compound	system	functional	remark	result
reaction SiH4* + I* -> SiH3* + HI* on silicon-terminated Mo3Si(110) precovered with 5.9 I/nm²	surface cell area 1.35 nm²	harmonic transition-state theory on RPBE//rev-vdW-DF2	an adsorbed state may be short-lived	base-10 logarithm of the per-site reverse rate constant in s⁻¹ at 300 °C and unit coverages 0.0
surface reaction SiH3Cl* → SiH2Cl* + H* over NiSi(111) (Ni/Si termination) at an acac coverage of 1.9 per nm²	1.54 nm² cell, acac: acetylacetonate	harmonic transition-state theory on RPBE//rev-vdW-DF2	getting through the layer probably has a higher barrier	base-10 logarithm of the per-site reverse rate constant in s⁻¹ at 300 °C and unit coverages 4.1; log10 of the reactive sticking coefficient at 300 °C, neglecting site blocking by the layer -7.6
reaction Ir(EtCp)(chd)* + O* → Ir(cyclo[CH2CHCHCHCHCH])(EtCp)* + OH* on Ir(111)	chd: 1,3-cyclohexadiene	harmonic transition-state theory on r2SCAN+rVV10//rev-vdW-DF2	the same calculation in rev-vdW-DF2 missed its lab check on barriers; an adsorbate's ring lies on the surface, and has nearly left its metal	base-10 logarithm of the per-site reverse rate constant in s⁻¹ at 300 °C and unit coverages -21.1
reaction CN* → C* + N* on Al/Co-terminated CoAl(110) precovered with 4.4 N per nm²	surface cell area 0.91 nm²	harmonic transition-state theory on optB88-vdW//rev-vdW-DF2	the same calculation in rev-vdW-DF2 missed its lab check on clean surfaces' barriers; the program warned about an electronic state; the layer rearranges into a higher form than its reference, and a lower one may exist; the surface itself rearranges	base-10 logarithm of the per-site reverse rate constant in s⁻¹ at 300 °C and unit coverages 5.5
reaction Rh(C2H4)2(Cp)* → Rh(C2H4)(Cp)* + C2H4* on Rh(100)	-	harmonic transition-state theory on r2SCAN+rVV10//rev-vdW-DF2	the same calculation in rev-vdW-DF2 missed its lab check on barriers; a bond is so stretched that an adsorbate may be little more than its pieces; a pose with a barely broken bond is lower; an earlier saddle may be higher	base-10 logarithm of the per-site reverse rate constant in s⁻¹ at 300 °C and unit coverages 3.4
N2O* dissociating to NO* + N* on Ru(0001) at 3.1 Me-amd/nm²	1.59 nm² cell, Me-amd: N,N'-dimethylacetamidinate	harmonic transition-state theory on rev-vdW-DF2	this method missed its lab check on clean surfaces' barriers; the layer rearranges into a higher form than its reference, and a lower one may exist	base-10 logarithm of the per-site reverse rate constant in s⁻¹ at 300 °C and unit coverages -8.3
the reaction Al(CH3)2Cl* → Al(CH3)2* + Cl* on Al/Ni-terminated NiAl(110) precovered with 22.4 Ni per nm²	0.94 nm² cell	harmonic transition-state theory on r2SCAN+rVV10//rev-vdW-DF2	the same calculation in rev-vdW-DF2 missed its lab check on clean surfaces' barriers; may include the slab's own magnetism; an adsorbed state may be short-lived; the surface itself rearranges; the layer rearranges into a lower form than its reference; the layer rearranges into a higher form than its reference, and a lower one may exist	base-10 logarithm of the per-site reverse rate constant in s⁻¹ at 300 °C and unit coverages 9.6
dissociation of Al(acac)(CH3)2* into Al(CH3)2* and acac* (acac = acetylacetonate) at Cu(111)	acac: acetylacetonate	harmonic transition-state theory on RPBE//rev-vdW-DF2	DFT didn't follow the whole path	base-10 logarithm of the per-site reverse rate constant in s⁻¹ at 300 °C and unit coverages 10.8; log10 of the reactive uptake coefficient per gas-surface collision at T = 300 °C -25.7
reaction H2* + I* → HI* + H* on Al-terminated Al3Ta(110) precovered with 6.5 I per nm²	surface cell area 1.4 nm²	harmonic transition-state theory on optB88-vdW//rev-vdW-DF2	the same calculation in rev-vdW-DF2 missed its lab check on clean surfaces' barriers; the surface itself rearranges; the layer rearranges into a lower form than its reference; the layer has a lower arrangement that the search missed; the layer rearranges into a higher form than its reference, and a lower one may exist; only an estimate, as no saddle converged	base-10 logarithm of the per-site reverse rate constant in s⁻¹ at 300 °C and unit coverages 2.2
H2O* → OH* + H* on Mo(321) precovered with 3.0 (CH3)3CN/nm²	surface cell area 1.67 nm²	harmonic transition-state theory on r2SCAN+rVV10//rev-vdW-DF2	the same calculation in rev-vdW-DF2 missed its lab check on clean surfaces' barriers; the layer has a lower arrangement that the search missed; counts from the reactant's rearranged layer; the top may be too high, as its layer is in a higher form than the reactant's; the search may have missed a lower arrangement of the layer	base-10 logarithm of the per-site reverse rate constant in s⁻¹ at 300 °C and unit coverages -5.9
the reaction cyclo[C(CH3)(SiI3)CHCHCHCH]* → (MeCp)* + SiI3* on Sc/Si-terminated ScSi(010) (axes c < a < b)	-	harmonic transition-state theory on optB88-vdW//rev-vdW-DF2	the same calculation in rev-vdW-DF2 missed its lab check on barriers; it probably has a faster way to split; only an estimate, as no saddle converged; a reactant or product has no intact minimum	base-10 logarithm of the per-site reverse rate constant in s⁻¹ at 300 °C and unit coverages -17.0
AlH(CH3)2* → Al(CH3)2* + H* step on Al/Sc-terminated Al3Sc(111) carrying 2.5 preadsorbed N,N'-dimethylacetamidinate (Me-amd) ligands per nm²	2.03 nm² cell, Me-amd: N,N'-dimethylacetamidinate	harmonic transition-state theory on RPBE//rev-vdW-DF2	-	base-10 logarithm of the per-site reverse rate constant in s⁻¹ at 300 °C and unit coverages 10.0; log10 of the reactive sticking coefficient at 300 °C, neglecting site blocking by the layer -10.4
reaction Zr(MeCp)* + H* → Zr* + MeCpH* on Al-terminated D023-ZrAl3(110)	MeCpH: 1-methylcyclopentadiene	harmonic transition-state theory on RPBE//rev-vdW-DF2	the path's real top is probably higher; only an estimate, as no saddle converged	base-10 logarithm of the per-site reverse rate constant in s⁻¹ at 300 °C and unit coverages 8.2
dissociation of adsorbed SiH3Cl into adsorbed SiH3 and Cl on the Si-terminated C54-TiSi2(111) surface precovered with 1.7 C6H6/nm²	surface cell area 1.82 nm²	harmonic transition-state theory on rev-vdW-DF2	this method missed its lab check on clean surfaces' barriers; only an estimate, as no saddle converged	base-10 logarithm of the per-site reverse rate constant in s⁻¹ at 300 °C and unit coverages 8.7; log10 of the reactive sticking coefficient at 300 °C, neglecting site blocking by the layer -0.6
SiH3CH3* scission to SiH2CH3* + H* over Ni-terminated δ-phase Ni2Si (100) (lattice axes b < a < c) carrying 7.6 preadsorbed CH3 per nm²	surface cell area 1.05 nm²	harmonic transition-state theory on r2SCAN+rVV10//rev-vdW-DF2	the same calculation in rev-vdW-DF2 missed its lab check on clean surfaces' barriers; the surface itself rearranges; the layer rearranges into a higher form than its reference, and a lower one may exist; the search may have missed a lower arrangement of the layer; getting through the layer probably has a higher barrier	base-10 logarithm of the per-site reverse rate constant in s⁻¹ at 300 °C and unit coverages 10.8
dissociation of adsorbed CH2CH into adsorbed CH2C and H on the Si/Ti-terminated Ti5Si3(0001) surface	-	harmonic transition-state theory on optB88-vdW//rev-vdW-DF2	the same calculation in rev-vdW-DF2 missed its lab check on barriers; the program warned about an electronic state; an adsorbed atom has sunk below the surface	base-10 logarithm of the per-site reverse rate constant in s⁻¹ at 300 °C and unit coverages -1.5
reaction Pt(CH3)2(Cp)* → Pt(CH3)2* + (Cp)* on Pt(111)	-	harmonic transition-state theory on r2SCAN+rVV10//rev-vdW-DF2	the same calculation in rev-vdW-DF2 missed its lab check on barriers	base-10 logarithm of the per-site reverse rate constant in s⁻¹ at 300 °C and unit coverages 4.4
the reaction SiH3Cl* → SiH3* + Cl* on Co/Si-terminated CoSi(100) precovered with 3.4 CH2CHCH2 per nm²	1.17 nm² cell	harmonic transition-state theory on optB88-vdW//rev-vdW-DF2	the same calculation in rev-vdW-DF2 missed its lab check on clean surfaces' barriers; the layer rearranges into a higher form than its reference, and a lower one may exist	base-10 logarithm of the per-site reverse rate constant in s⁻¹ at 300 °C and unit coverages 4.3; log10 of the reactive sticking coefficient at 300 °C, neglecting site blocking by the layer -3.1
reaction Al(N(CH3)2)2(EtCp)* → Al(N(CH3)2)2* + (EtCp)* on Al/Ru-terminated RuAl(110)	-	harmonic transition-state theory on RPBE//rev-vdW-DF2	-	base-10 logarithm of the per-site reverse rate constant in s⁻¹ at 300 °C and unit coverages 4.4; log10 of the reactive uptake coefficient per gas-surface collision at T = 300 °C -5.3
WOF4_ads + Si(CH3)3_ads → WOF3_ads + SiF(CH3)3_ads over W(110)	-	harmonic transition-state theory on RPBE//rev-vdW-DF2	the path may rise further; only an estimate, as no saddle converged; further bonds break past the saddle	base-10 logarithm of the per-site reverse rate constant in s⁻¹ at 300 °C and unit coverages -8.6
the reaction Cu(CH3CH(CH2)CH3)* → Cu(CH3C(CH2)CH3)* + H* on Al/Cu-terminated θ-CuAl2(101)	-	harmonic transition-state theory on RPBE//rev-vdW-DF2	-	base-10 logarithm of the per-site reverse rate constant in s⁻¹ at 300 °C and unit coverages 5.1
the reaction SiH2I2* → SiHI2* + H* on Si-terminated MnP-type RhSi(011) (axes b < a < c) precovered with 4.4 CH2CHCH2 per nm²	1.58 nm² cell	harmonic transition-state theory on r2SCAN+rVV10//rev-vdW-DF2	the same calculation in rev-vdW-DF2 missed its lab check on clean surfaces' barriers; the layer rearranges into a higher form than its reference, and a lower one may exist; the barrier may be too low, as DFT didn't follow the whole path	base-10 logarithm of the per-site reverse rate constant in s⁻¹ at 300 °C and unit coverages -4.5
reaction Hf(N(CH3)2)3(Cp)* → Hf(cyclo[CCHCHCHCH])(N(CH3)2)3* + H* on Hf/N-terminated HfN(100)	-	harmonic transition-state theory on RPBE//rev-vdW-DF2	an adsorbate's ring lies on the surface, and has nearly left its metal	base-10 logarithm of the per-site reverse rate constant in s⁻¹ at 300 °C and unit coverages -8.7
reaction Al(C2H5)(EtCp)* → Al(EtCp)* + C2H5* on Al-terminated Ni2Al3(10-11)	-	harmonic transition-state theory on r2SCAN+rVV10//rev-vdW-DF2	the same calculation in rev-vdW-DF2 missed its lab check on barriers; the barrier may be too low, as DFT didn't follow the whole path; the barrier may be far too high, as the path may not begin at the reactant's lowest pose	base-10 logarithm of the per-site reverse rate constant in s⁻¹ at 300 °C and unit coverages 5.7